hexagonal gallium mononitride, Bi incorporated on the Ga sublattice, electrically neutral / r2SCAN / displacement of Bi from the lattice site 0.02 Å